Computed values

ZrS3 [P21/m], Ge substituting for S (site 2 of 3), 1 in 24 / MS-PBEl / theoretical gap between filled and empty levels: 0.000 eV
pyrite-type lead dioxide, substitutional Ga impurity at the Pb site, substituted fraction x = 1/8 / r2SCAN+rVV10 / theoretical gap between filled and empty levels: 0.000 eV
In2Ga2PAs3 [Pm], neutral F interstitial, 32-atom cell / PBEsol+D3(BJ) / theoretical gap between filled and empty levels: 0.000 eV
ordered Hg$_{0.5}$Zn$_{0.5}$S$_{0.5}$Te$_{0.5}$ [P6$_{3}$mc, no. 186], substitutional Se impurity at the Te site, substituted fraction x = 1/8 / DFT-LDA / theoretical gap between filled and empty levels: 0.000 eV
Nb$_{3}$Al$_{2}$C (niobium aluminum carbide) [P4$_{1}$32, no. 213], substitutional Cr impurity at the Nb site, x_Cr = 8.33% / GGA-PBEsol / theoretical gap between filled and empty levels: 0.000 eV
ordered Ga$_{0.5}$Al$_{0.5}$Sb [C222, no. 21], neutral Sb vacancy (site 2 of 2), 24-atom supercell / GGA-PBEsol / theoretical gap between filled and empty levels: 0.000 eV
keatite (silica) [P4$_{3}$2$_{1}$2, no. 96], substitutional Ga impurity at the Si site (site 1 of 2), substituted fraction x = 1/12 / r²SCAN (remark: doubtful) / theoretical gap between filled and empty levels: 0.080 eV
HgSnS (mercury tin sulfide) [P$\bar{1}$, no. 2] / HSE / theoretical gap between filled and empty levels: 0.000 eV
BeZnSeTe [R3m, no. 160], substitutional P impurity at the Se site, substituted fraction x = 1/7 / GGA-PBEsol (remark: doubtful) / theoretical gap between filled and empty levels: 0.000 eV
TiSiO4 [P63mc], neutral Cu interstitial, 36-atom cell / HSE / theoretical gap between filled and empty levels: 1.494 eV / net spin moment of the cell: 1 μB / largest spin moment on one atom: 0.303 μB
ordered Sn$_{0.5}$Ge$_{0.5}$S$_{0.5}$Se$_{1.5}$ [P3m1, no. 156], substitutional Sb impurity at the Sn site (next to 3 S and 3 Se), x_Sb = 25% / HSE06+D3(BJ) / theoretical gap between filled and empty levels: 0.000 eV
RbAlC2O6 [R-3], neutral Rb vacancy, 40-atom cell / r2SCAN0 / theoretical gap between filled and empty levels: 0.000 eV / net spin moment of the cell: 1 μB / largest spin moment on one atom: 0.069 μB
In$_{7}$P$_{2}$As$_{2}$Sb$_{3}$ [P1, no. 1], substitutional Sn impurity at the Sb site (site 1 of 3), substituted fraction x = 1/6 / HSE / theoretical gap between filled and empty levels: 0.000 eV
Na$_{2}$NiVF$_{7}$ (sodium nickel vanadium fluoride) [Imma, no. 74] / HSE (remark: not the ground state) / theoretical gap between filled and empty levels: 3.459 eV / largest spin moment on one atom: 1.794 μB
Si4GeSn3 [Amm2] / HSE / theoretical gap between filled and empty levels: 0.079 eV
SnSi13 [Imm2], neutral Sn interstitial, 28-atom cell / GFN1-xTB (tight binding) / theoretical gap between filled and empty levels: 0.000 eV
Sc$_{3}$BSn [R$\bar{3}$m, no. 166] / SG4 / theoretical gap between filled and empty levels: 0.000 eV
double perovskite NaCs2SbCl6, neutral antimony monovacancy, 40-site supercell / HSE / theoretical gap between filled and empty levels: 0.800 eV / largest spin moment on one atom: 0.212 μB
Mg6NiO8 [Fm-3m] / HSE / theoretical gap between filled and empty levels: 3.196 eV
SnGe$_{10}$Si [P3m1, no. 156], neutral antisite Si on the Sn sublattice, 48-atom supercell / GFN1-xTB (tight binding) / theoretical gap between filled and empty levels: 0.000 eV
ordered Hf$_{0.5}$Ti$_{0.5}$B$_{2}$ [I$\bar{4}$m2, no. 119] / r2SCAN+rVV10+SOC / theoretical gap between filled and empty levels: 0.000 eV
NiB$_{4}$O$_{7}$ [Cmcm, no. 63] / PBE0-1/3 / theoretical gap between filled and empty levels: 7.124 eV / largest spin moment on one atom: 1.784 μB
GST124 (GeSb$_{2}$Te$_{4}$) [Pbam, no. 55], neutral antisite Sb on the Ge sublattice, 28-atom supercell / optB88-vdW / theoretical gap between filled and empty levels: 0.000 eV
SbGaTe$_{3}$ [P$\bar{1}$, no. 2], neutral antisite Sb on the Te sublattice (site 2 of 3), 30-atom supercell / r2SCAN+D3(BJ) / theoretical gap between filled and empty levels: 0.000 eV